Computed values

compound	symmetry	theory	remark	result	measured
LiNbO3-type FeO3Ti	-	mBJ	-	maximum local spin moment 3.656 μB	FeO3Ti (R-3): ordered moment = 4 μB (for Fe, approximate, neutron diffraction)
Ga2In2SeTe3	Fmm2, #42	MACE-MPA-0 (machine-learned potential)	without LO-TO splitting	highest Γ-point phonon frequency 201 cm^-1	-